Simulation summary

- gas-phase dissociative ionization e⁻ + SbCl3(OMe2) → SbCl2(OMe2) + Cl⁺ + 2 e⁻: B2GP-PLYP-D3(BJ)//ωB97X-D3(BJ) (remark: not checked against measurements) thermodynamic energy threshold E_thr at 0 K 16.27 eV